With DFT-r2SCAN, we obtain for the Si (diamond cubic) Σ17[001](530) STGB a nearest-neighbor Si-Si distance of 2.30 Å. With DFT-r2SCAN, we obtain for WSi2 (space group No. 139) (C11b structure, uniaxial compression along [001], all other stress components relaxed) (remark: past the first instability in r2SCAN) a shortest interatomic distance d(Si–Si) at the highest stress for pairs that were neighbours before straining of 1.75 Å, a maximum Si-Si distance at maximum stress among pairs that are neighbors at zero strain of 2.70 Å, a min. W-Si distance at max. stress (neighbors defined at zero strain) of 1.86 Å and a length of the longest original W–Si bond at the stress maximum of 2.66 Å.